DFT results

With r²SCAN+rVV10, we obtain for a W atom (in Cl4W; bonded to 4 Cl, and to 3 Mo of the surface) of the adsorbed product of the step WCl5 → WCl4* + Cl* on uncovered (110) face of molybdenum (surface coverage 0.89 nm⁻²) (remark: the product may have lower forms) a d_min(W–Cl) of 2.39 angstrom, a max. W-Cl bond distance of 2.57 angstrom, a closest W–Mo contact distance to the surface of 2.46 angstrom, a longest W–Mo(surf) bond length of 3.16 angstrom and a vertical position with respect to the top non-H surface atom prior to adsorption of 2.1 angstrom.